La2VO5 (space group Pnma) / hybrid DFT (HSE06) / computed minimum direct band gap 3.07 eV / density 5.55 g/cc / decomposition energy (negative if stable) -5 meV per atom
Na2Mg4TiF14 (space group C2/m, no. 12) / DFT (r2SCAN) / computed minimum direct band gap 5.11 eV
CoIrP4 (space group P21, no. 4) / hybrid DFT (HSE06) / computed minimum direct band gap 1.42 eV / bandgap calculated with spin–orbit coupling (SOC) 1.08 eV
Bi2SnS4 (space group R-3m, no. 166) / DFT (r2SCAN) / computed minimum direct band gap 1.07 eV